Computed values

| formula | space group | case | method | remark | defect formation energy with E_F halfway between the VBM and CBM [eV] |
|---|---|---|---|---|---|
| P2TeS6 | R3 | V_S center, site 9b at 0 0.68 0.14, in the growth that favours it most | r2SCAN+rVV10 with HSE06 band edges | From another starting structure this defect rearranged the whole cell, so a lower form exists, its energies are upper limits, and its levels may be wrong | 0.79 |
| ordered Mg0.4Cd0.6Se | I-4m2 | V_Mg center, in the growth that favours it most | r2SCAN+rVV10 with HSE06 band edges | - | 1.87 |